Computed values

the reaction MoOBr3* → MoOBr2* + Br* on Mo/Si-terminated tetragonal MoSi2(110) was studied in r2SCAN+rVV10//rev-vdW-DF2 (remark: this method puts whole depositions too far uphill), where its reaction energy for separately adsorbed reactants and products equals 0.07 eV. breakdown of Al(CH2CHCH2)(CH3)2 already adsorbed on Al/Ni-terminated NiAl(110) into Al(CH3)2* and CH2CHCH2* was studied in r2SCAN+rVV10//rev-vdW-DF2 (remark: this method puts whole depositions too far uphill), where its reaction energy for separately adsorbed reactants and products equals -0.12 eV. Within r2SCAN+rVV10, the reaction SiH2Cl* → SiH2* + Cl* (decomposition of an adsorbed fragment; the group's Cl moves to a surface Si atom that is three or more bonds from its site, and its Si atom bonds to a surface Si atom that is two bonds from its site) at the two atoms of one dimer (Si-SiH2Cl and Si-Cl) on otherwise clean Si(001)-2×1 with one Ge atom at the nearest like top-layer site not bonded to the site (in-plane supercell area 2.36 nm²) (remark: not checked against measurements) is found to have a reaction energy for forming the product at the most favourable site found of -0.94 eV. MoO(C2H5)Cl3* → MoO(C2H4)Cl3* + H* on Mo(110) was studied in optB88-vdW//rev-vdW-DF2 (remark: this method puts whole depositions too far uphill), where its reaction energy for separately adsorbed reactants and products equals -0.85 eV. The reaction Ru(EtCp)(dmpd) → Ru(EtCp)* + dmpd* (Ru(EtCp)(dmpd) = (2,4-dimethylpentadienyl)(ethylcyclopentadienyl)ruthenium) on amorphous Ta2O5 with 4.7 OH/nm² (in-plane cell area 1.27 nm²) was studied in r2SCAN+rVV10 (remark: not checked against measurements; one patch of a glass that a learned potential made; the slab has a lower form), where its reaction energy with the products still adsorbed, referenced to the separated reactants equals 1.35 eV. The reaction Mo(CO)6 → Mo(CO)5* + CO on TiN(111) slab with F adatoms filling all the positions that would continue the N sublattice (in-plane cell area 0.93 nm²) was studied in RPBE//r2SCAN+rVV10 (remark: not checked against measurements), where its reaction energy with the products still adsorbed, referenced to the separated reactants equals 1.90 eV, its net reaction energy with reactants and products at infinite separation equals 1.81 eV and its energy cost of desorbing the volatile by-product equals -0.09 eV. Within RPBE//r2SCAN+rVV10, the reaction HexSH → C6H13S* + H* (by S-H scission; HexSH = hexanethiol) on clean (0001) surface of ruthenium (in-plane cell area 1.01 nm²) (remark: not checked against measurements) is found to have a reaction energy with the products still adsorbed, referenced to the separated reactants of -1.71 eV. CH3O* → CH3* + O* on Ni/Si-terminated NiSi(111) was studied in r2SCAN+rVV10//rev-vdW-DF2 (remark: not checked against measurements), where its reaction energy for separately adsorbed reactants and products equals -1.55 eV. Within RPBE//r2SCAN+rVV10, the reaction CH3* → CH2* + H* (decomposition of an adsorbed fragment; the group's H moves to a surface Si atom that is two bonds from its site) at two neighbouring atoms of a step's edge (Si-CH3 and bare Si) on H-covered 4H-SiC(000-1) with bilayer steps, apart from the reacting sites (in-plane supercell area 2.62 nm²) (remark: not checked against measurements) is found to have a reaction energy ΔE of 0.61 eV. The reaction SiH3(NiPr2) → SiH2(NiPr2)* + H* (SiH3(NiPr2) = (diisopropylamino)silane) at a full inhibitor layer of (dimethylamino)trimethylsilane (bound by SiMe3(NMe2) → SiC5H14N* + ½ H2; 2.0 per nm²) on clean (110) surface of tungsten (in-plane cell area 1.48 nm²) was studied in optB88-vdW//r2SCAN+rVV10 (remark: not checked against measurements; other bonds change too; the inhibitors move aside, over an unknown barrier), where its reaction energy with the products still adsorbed, referenced to the separated reactants equals -2.33 eV. Within optB88-vdW//r2SCAN+rVV10, the reaction O-H* + MoCl5 → O-MoCl4* + HCl at a full inhibitor layer of butylphosphonic acid (bound by BuPO3H2 + OH* → PC4H10O3* + H2O; 1.4 per nm²) on W native oxide, modeled as a-WO3 with 4.1 OH/nm² (in-plane cell area 1.46 nm²) (remark: not checked against measurements; one patch of a glass that a learned potential made; the separated products may be too high) is found to have a net reaction energy with reactants and products at infinite separation of 0.43 eV. Within rev-vdW-DF2, SiCl3CH3(ads) → CH3(ads) + SiCl3(ads) on Cu(111) (remark: not checked against measurements) is found to have a reaction energy for separately adsorbed reactants and products of 0.49 eV. Within HSE06-D3(BJ)//r2SCAN+rVV10, the reaction N-H* + MoO2Cl2 → N-MoO2Cl* + HCl on AlN(0001), with NH2 on three in four of the top Al atoms and NH3 on the rest (1.00 nm² cell) (remark: not checked against measurements; other bonds change too; the polar slab has an unscreened field) is found to have a net reaction energy with reactants and products at infinite separation of -0.52 eV. The reaction Cl* + SiMe3* → SiMe3Cl (ligand's removal by a reducing agent's fragment; following SiMe3Cl → SiMe3* + Cl*; the grafted Si is bonded to one Al of the surface) on bare Al(111) (1.10 nm² cell) was studied in RPBE//r2SCAN+rVV10 (remark: not checked against measurements), where its energy change of reaction, final state = separated products equals -0.28 eV, its pre-desorption reaction energy (to adsorbed products) equals -0.14 eV and its energy needed to release the adsorbed product into the gas phase equals -0.14 eV. Within r2SCAN+rVV10, the reaction C5H9O2* + H* → tBuCOOH at a full inhibitor layer of pivalic acid (bound by tBuCOOH + NH2* → C5H9O2* + NH3; 3.4 per nm²) on amorphous Si3N4 with 4.3 NH2 and 4.3 NH per nm² (1.16 nm² cell) (remark: this method missed its lab check on layers' densities and losses; its edge-sharing tetrahedra may be unusually reactive; one patch of a glass that a learned potential made; the slab has a lower form) is found to have an E_rxn, adsorbed final state of 1.65 eV, a reaction energy after desorption of the gaseous product of 3.91 eV and an energy cost of desorbing the volatile by-product of 2.25 eV. the reaction CHNH2* → NH2* + CH* on Si-terminated Mo3Si(110) was studied in RPBE//rev-vdW-DF2 (remark: not checked against measurements), where its reaction energy for separately adsorbed reactants and products equals -0.36 eV. The reaction O-H* + MoF6 → O-MoF5* + HF at a full inhibitor layer of acetic acid (bound by AcOH + OH* → C2H3O2* + H2O; 5.4 per nm²) on amorphous Al2O3 with 7.2 OH/nm² (in-plane cell area 1.11 nm²) was studied in rev-vdW-DF2//r2SCAN+rVV10 (remark: not checked against measurements; one patch of a glass that a learned potential made; the reference layer relaxed to a lower form; the slab has a lower form), where its net reaction energy with reactants and products at infinite separation equals 2.37 eV. the PH(a) → H(a) + P(a) dissociation step on the Rh(111) facet was studied in RPBE//rev-vdW-DF2 (remark: not checked against measurements), where its reaction energy for separately adsorbed reactants and products equals -0.52 eV. Within rev-vdW-DF2, the reaction SiC* → C* + Si* on Si-terminated NbSi2(10-12) (remark: not checked against measurements) is found to have a reaction energy for separately adsorbed reactants and products of 0.89 eV. Within rev-vdW-DF2, the formation of ScCl* and Cl* from adsorbed ScCl2 on (010)-oriented ScSi with Sc/Si surface termination (Miller indices for c < a < b) (remark: this method puts whole depositions too far uphill; the program warned about an electronic state) is found to have a reaction energy for separately adsorbed reactants and products of 0.80 eV. Within RPBE//r2SCAN+rVV10, the etch step (*Ge)(*Si)(*SiH)SiH + F2(g) → (*Ge)(*Si)SiHF + *SiHF (F2 breaking the Si-Si dimer bond; Ge in place of one of the site's Si neighbours) on mono-H-terminated Si(100)-(2×1) (one H bonded to each dimer atom) (1.18 nm² slab cell) (remark: not checked against measurements) is found to have a reaction energy with the separated reactants as the zero of energy of -6.95 eV and a reaction energy from the separated reactants to the product, at the best site found of -6.99 eV. The reaction O-H* + Ru(EtCp)(NC4H4) → O-Ru(NC4H4)* + EtCpH (Ru(EtCp)(NC4H4) = (ethylcyclopentadienyl)(pyrrolyl)ruthenium) on amorphous HfO2 with 6.7 OH/nm² (in-plane cell area 1.19 nm²) was studied in optB88-vdW//r2SCAN+rVV10 (remark: not checked against measurements; one patch of a glass that a learned potential made), where its reaction energy with the products still adsorbed, referenced to the separated reactants equals -0.56 eV, its net reaction energy with reactants and products at infinite separation equals 0.74 eV and its energy cost of desorbing the volatile by-product equals 1.30 eV. Within HSE06-D3(BJ)//r2SCAN+rVV10, the reaction [C2H3O2]* + Hf(NEtMe)4 → NEtMe* + [C2H3O2]Hf(NEtMe)3 (Hf(NEtMe)4 = tetrakis(ethylmethylamido)hafnium) at a full inhibitor layer of acetic acid (bound by AcOH + OH* → C2H3O2* + H2O; 3.4 per nm²), less one molecule per cell, on amorphous SiO2 with 4.1 OH/nm² (in-plane cell area 1.45 nm²) (remark: not checked against measurements; one patch of a glass that a learned potential made; the slab has a lower form) is found to have a reaction energy with the products still adsorbed, referenced to the separated reactants of -1.49 eV and a net reaction energy with reactants and products at infinite separation of -0.72 eV. The reaction H* + H* → H2(g) (recombinative desorption) at neighbouring atoms of two dimers in one row (Ge-H and Ge-H) on otherwise clean Ge0.875Sn0.125(001)-(2×1) strained to the Ge lattice constant (−1.9%) (in-plane supercell area 2.56 nm²) was studied in HSE06-D3(BJ)//r2SCAN+rVV10 (remark: not checked against measurements; a state with two lone dangling bonds may have a lower, spin-polarized form; one random arrangement of the alloy), where its energy change of reaction, final state = separated products equals 1.00 eV, its pre-desorption reaction energy (to adsorbed products) equals 0.90 eV and its energy needed to release the adsorbed product into the gas phase equals 0.10 eV.